Computed values

[r²SCAN+rVV10] Mg3Tl2Sn3As8 (P-42m): crystal density = 5.31 g/cc, atomisation energy per atom = 3.07 eV atom⁻¹
[r²SCAN] Ba4Ag4In16H (Pmm2), spin-unpolarized: crystal density = 7.10 g/cc, atomisation energy per atom = 2.75 eV atom⁻¹, N(EF) = 0.392 per eV per atom
[r²SCAN] Cu2ZnHfTe4 (I-4): crystal density = 6.41 g/cc, formation energy ΔEcp relative to the most competing phases = 154 meV/atom, atomisation energy per atom = 3.50 eV atom⁻¹
[r²SCAN] IrBi2 (P2_1/c): crystal density = 13.48 g/cc, formation energy ΔEcp relative to the most competing phases = -2 meV/atom, atomisation energy per atom = 3.95 eV atom⁻¹, N(EF) = 0.08 per eV per atom
[r²SCAN+rVV10] Cs5Ba4Nb4O16 (P-1): crystal density = 4.41 g/cc, formation energy ΔEcp relative to the most competing phases = 103 meV/atom, atomisation energy per atom = 5.68 eV atom⁻¹, N(EF) = 0.06 per eV per atom
[r²SCAN] Rh4AuSb12 (Im-3): crystal density = 8.47 g/cc, formation energy ΔEcp relative to the most competing phases = 84 meV/atom, atomisation energy per atom = 3.59 eV atom⁻¹, N(EF) = 0.45 per eV per atom
[r²SCAN] Cu16O7N (I-43m): crystal density = 6.23 g/cc, formation energy ΔEcp relative to the most competing phases = 73 meV/atom, atomisation energy per atom = 4.00 eV atom⁻¹, N(EF) = 0.39 per eV per atom
[r²SCAN] Zr5N6 (R-3m): crystal density = 6.80 g/cc, formation energy ΔEcp relative to the most competing phases = 216 meV/atom, atomisation energy per atom = 6.85 eV atom⁻¹, N(EF) = 0.28 per eV per atom
[r²SCAN] Ti7WRu6 (R-3): crystal density = 9.15 g/cc, formation energy ΔEcp relative to the most competing phases = 30 meV/atom, atomisation energy per atom = 6.31 eV atom⁻¹, N(EF) = 0.40 per eV per atom
[r²SCAN] LiMnScWO6 (R3): crystal density = 5.88 g/cc, formation energy ΔEcp relative to the most competing phases = 40 meV/atom, atomisation energy per atom = 6.04 eV atom⁻¹
[r²SCAN+rVV10] Pb3MgSe4 (R-3m): crystal density = 7.45 g/cc, formation energy ΔEcp relative to the most competing phases = 37 meV/atom, atomisation energy per atom = 3.57 eV atom⁻¹
[HSE06] Sr2SiAs2TeO12 (C2/m): crystal density = 4.92 g/cc, formation energy ΔEcp relative to the most competing phases = 25 meV/atom